DFT results

We ran RPBE//rev-vdW-DF2 on Ir(CH2CHCH2)(CO)3(a) → Ir(CO)3(a) + CH2CHCH2(a) on the iridium (211) surface (remark: it probably has a faster way to split) and found that its barrier height from the adsorbed reactant to the transition state is 0.28 eV and its transition-state energy relative to the gas-phase reactant is -1.44 eV.
We ran scalar-relativistic CCSD(T) on the Br–Nb pair (neutral atoms, isolated) (state: lowest found, energy reference: free atoms) (remark: not checked against measurements; less sure, as one determinant describes the pair poorly) and found that its potential energy of interaction with the atoms 1.8 Å apart is 2.416 eV.
When an In atom (bonded to 5 O; to 6 O without the defect; 2.59 Å from the defect) at an O vacancy holding one H (charge +1; as H on metal; the missing O was bonded to 2 In, 1 Ga and 1 Zn; nearest metals Zn at 1.9 Å, In at 2.2 Å, Ga at 2.4 Å, In at 2.6 Å and Zn at 3.1 Å) in amorphous 2:1:2 indium-gallium-zinc oxide is calculated with LAK on r²SCAN geometries (remark: such values missed their lab check, which had only other elements; a learned potential made the glass), the ¹¹⁵In NQCC (C_Q) is 192 MHz.
We ran r²SCAN + Boltzmann transport with a constant mean free path on Hf2CoP [P2_1/m, #11] (r2SCAN-optimized geometry with lattice parameters b < a < c) (remark: not checked against measurements) and found that its three-axis-averaged transverse orbital Δρ/ρ(0) at Bℓ = 100 T nm (ℓ the mean free path) is 0.82 %, its three-axis-averaged transverse orbital Δρ/ρ(0) at Bℓ = 1000 T nm (ℓ the mean free path) is 22 %, its orbital Δρ_∥/ρ_0 averaged over three axes at Bℓ = 100 T·nm is 0.40 % and its orbital Δρ_∥/ρ_0 averaged over three axes at Bℓ = 1000 T·nm is 9.6 %.